Simulation summary

According to GGA-PBEsol, tantalum trialuminide in I4/mmm (D022 structure, in biaxial tension in (110), equal strains in the plane, free along its normal) (remark: past the first instability in r2SCAN) has a mean in-plane true stress σ_∥ (biaxial ε = 14%) of 24.1 GPa, a mean in-plane true stress σ_∥ (biaxial ε = 16%) of 24.8 GPa, a mean in-plane true stress σ_∥ (biaxial ε = 18%) of 25.1 GPa, a mean in-plane true stress σ_∥ (biaxial ε = 20%) of 25.1 GPa, a mean in-plane true stress σ_∥ (biaxial ε = 22%) of 24.8 GPa and a mean in-plane true stress σ_∥ (biaxial ε = 24%) of 24.4 GPa.